{"compound": "CaCu2TeBr2", "space_group": "P2_1/c, no. 14", "method": "HSEsol", "theoretical least direct gap [eV]": 1.21, "theoretical band gap with spin-orbit coupling [eV]": 0.41, "density [g/cm³]": 4.68, "energy above competing phases [meV/atom]": 2}
{"compound": "GdRhBi", "space_group": "F-43m", "method": "r²SCAN", "density [g/cm³]": 10.50, "energy above competing phases [meV/atom]": -28, "cohesive energy [eV/atom]": 4.72, "states at Fermi level [per eV per atom]": 0.98}
{"compound": "rocksaline MgWN2", "method": "r²SCANh", "net moment [μB per atom]": 0.00}
{"compound": "BaCo2O4", "space_group": "Cmc2_1, no. 36", "method": "HSE06", "theoretical band gap [eV]": 2.85}
{"compound": "UTiSb", "space_group": "P4/nmm", "method": "PBE", "volume [Å³ per atom]": 23.1}
{"compound": "PbMn2O4", "space_group": "C222_1, no. 20", "method": "r²SCAN+U+rVV10", "theoretical band gap [eV]": 1.36}
{"compound": "Li3Cu2O4", "space_group": "C2/m", "system": "double counting: following, kelvin: 600", "method": "PBEsol+DMFT at 600 K, paramagnetic", "paramagnet's gap by DMFT [eV]": 0.0, "mass enhancement by DMFT": 2.2, "electronic heat capacity coefficient γ by DMFT, per formula unit [mJ/(mol K²)]": 30.9, "paramagnet's largest lasting local moment along one axis by DMFT [μB]": 0.4, "largest instantaneous local moment along one axis by DMFT [μB]": 0.87}
{"compound": "BaRh2Ge2", "space_group": "I4/mmm, no. 139", "method": "r²SCAN+rVV10", "net moment [μB per atom]": 0.00}
{"compound": "TaVNi2B6", "space_group": "Amm2, no. 38", "method": "r²SCAN", "lead of parallel spins over the best other order [meV per magnetic atom]": 0.0}
{"compound": "EuPd2As2", "space_group": "I4/mmm", "method": "r²SCAN", "energy of formation [eV per atom]": -0.88}
{"compound": "NpRh2Ge2", "space_group": "I4/mmm, no. 139", "method": "r²SCAN", "volume [Å³ per atom]": 17.9}
{"compound": "SbCl5·H2O", "space_group": "P1, no. 1", "method": "optB86b-vdW", "density [g/cm³]": 2.58, "energy above competing phases [meV/atom]": 96}